Calculated properties

HSE06@PBE predicts that SnSiGe$_2$ in I-42d, tetragonal has a calculated energy gap of 0.68 eV.

DFT-PBEsol gives the (10-10) face of AgAu in R-3m, rhombohedral (d$_{slab}$ = 5.9 Å) a calculated energy gap of 0.00 eV.

In the lab, bulk BaCu2S2 (α, Pnma) shows a band gap of 2.3 eV. DFT-PBE predicts that the (100) surface of BaCu2S2 in I4/mmm (7.7 Å film) has a calculated energy gap of 0.53 eV.

HSEsol gives a freestanding sheet of BiNaAsBr in R3m, rhombohedral (thickness 1 layer) a calculated energy gap of 0.87 eV.

DFT-r2SCAN gives a (101) surface slab of Ta$_2$Si (approximately 10 Å thick, with Zr on the outermost Si sites) a calculated energy gap of 0.00 eV.

DFT-PBEsol gives the (11-20) face of AgBaAs in P6$_3$/mmc, hexagonal (d$_{slab}$ = 9.1 Å) a calculated energy gap of 0.45 eV.

DFT-r2SCAN predicts that the (11-20) face of CoAuAs$_2$ in P-3m1, trigonal (d$_{slab}$ = 5.8 Å) has a calculated energy gap of 0.00 eV.

DFT-PBE gives the (11-20) face of GeSi$_2$C$_2$Sn in P3m1, trigonal (d$_{slab}$ = 3.5 Å) a calculated energy gap of 0.57 eV.

PBE0@PBE predicts that rock-salt BaTe in Fm-3m has a calculated energy gap of 2.85 eV.

Measurements on bulk Ni3Si (Pm-3m) find a band gap of 0 eV (metallic, no gap). DFT-PBE predicts that the (111) surface of Ni3Si in Pm-3m (10.1 Å film) has a calculated energy gap of 0.00 eV.

PBE+D4 predicts that the (100) face of SrCsBr$_3$ in Pnma, orthorhombic (d$_{slab}$ = 4.2 Å) has a calculated energy gap of 3.68 eV.

DFT-PBEsol predicts that the (010) face of MoW$_2$GeSi$_5$ in Cm, monoclinic (d$_{slab}$ = 9.1 Å) has a calculated energy gap of 0.00 eV.